Calculations on Cr7Ir (space group P4/mmm, no. 123) with PBEsol (remark: doubtful) yield a formation enthalpy of 0.0 eV/atom.
Calculations on Nb2SSeTe2 (space group P3m1, no. 156) (ordered P3m1 structure with 4% unlike-atom pairs) with r²SCAN+D3(BJ) yield a formation enthalpy of -0.8 eV/atom.
With r2SCAN, we obtain for TaHf2S2Se4 (space group Cm, no. 8) (remark: doubtful: it includes the strain energy of another functional's geometry) a formation enthalpy of -1.4 eV/atom.
Calculations on Li2TlNbO4 (space group I-42m, no. 121) with RPA@r²SCAN yield a formation enthalpy of -2.2 eV/atom.
With PET-OMat-S (machine-learned potential), we obtain for LiAlS2 (space group R-3m) a formation enthalpy of -1.1 eV/atom.
Calculations on Ti4CuAl (space group P4/mmm, no. 123) with r²SCAN-L (remark: doubtful: it includes the strain energy of another functional's geometry) yield a formation enthalpy of -0.2 eV/atom.
Calculations on RbCuMnTe2 (space group I-4m2, no. 119) with r2SCAN yield a formation enthalpy of -0.7 eV/atom.
With PBEsol, we obtain for Ti2Zr2O (space group P4/mmm, no. 123) a formation enthalpy of -1.2 eV/atom.
With PET-OMat-S (machine-learned potential), we obtain for YLi2Sn2 (space group P4/nmm) a formation enthalpy of -0.5 eV/atom.
With PBEsol, we obtain for LaMnTiSn2 (space group I-4m2, no. 119) (remark: doubtful) a formation enthalpy of -0.4 eV/atom.
With r²SCAN+SOC, we obtain for Ca2MgPd4Ga3 (space group P-4m2, no. 115) a formation enthalpy of -0.7 eV/atom.
Calculations on TlAg2AuS2 (space group C2/c) with PBEsol yield a formation enthalpy of -0.1 eV/atom.
With vdW-DF-cx, we obtain for Cu2CoTiSe4 (space group I-42m, no. 121) (remark: doubtful: it includes the strain energy of another functional's geometry) a formation enthalpy of -0.3 eV/atom.
Calculations on Y5ScAl2O2 (space group Amm2) with PBEsol yield a formation enthalpy of -1.4 eV/atom.
With rSCAN, we obtain for Au2InSb2 (space group P63/mmc, no. 194) (remark: doubtful: it includes the strain energy of another functional's geometry) a formation enthalpy of 0.0 eV/atom.
With PBEsol, we obtain for Ba3RuFe2O9 (space group P-3m1, no. 164) a formation enthalpy of -2.0 eV/atom.